Computed values

* bare Rh(111), surface Rh atom (bonded to H and 9 Rh; level with the adsorbate-free surface's top heavy atom; one of 4 alike) beside reacted H2 (split into 2 × H (on Rh)), coverage 1.01 per nm²: r²SCAN on r²SCAN+rVV10 geometries (remark: other products may be lower) Q_Bader of Rh (ground state) 0.01 e, QTAIM charge of Rh in the presence of the core hole, including the hole's charge -0.11 e